Computed values

[transition-state theory on r2SCAN+rVV10] densified amorphous SiO2, one H2O molecule, at one cell's bottleneck, in a ring of 10 Si and 10 O atoms, centred 2.01 Å from the nearest atom of the undisturbed glass, closest contact H to O 1.87 Å (remark: not checked against measurements; the glass is a bond-switching model; may hold only below about 10^5 Pa; a lower path may be missing; uncertain by an order of magnitude or more; a real film may be far more permeable): log10 P at 25 °C for that cell (dilute-gas permeability P in mol/(m·s·Pa)) = -26.8